DFT results

With DFT (PBEsol), we obtain for the (010) surface of Ti2SiGe (P-6m2) (7.0 Å film) a mean distance to the nearest neighbour of 2.442 Å, a distance between the film's outermost nuclei of 5.253 Å and a shortest distance between two atoms of 2.393 Å.